Computed values

Zr2PdPtSn2 in Pm
functional: r2SCAN meta-GGA
average Bader volume per Zr atom: 15.1 Å3
average Bader volume per Pd atom: 23.4 Å3
average Bader volume per Pt atom: 26.8 Å3
average Bader volume per Sn atom: 24.3 Å3